| Crystal | Space group | Case | Method | ∫(ρ↑ − ρ↓) dV over the atom's Voronoi cell [electrons] |
|---|---|---|---|---|
| diamond cubic silicon | Fd-3m, no. 227 | interstitial Y atom (Y(i)), charge +2, spin 1/2, about C3v symmetry, nucleus: Si with 4 Si at 2.31 to 2.35 Å, 4.86 Å from the atom with the most spin | PBEsol on HSE06 geometries | 0.004 |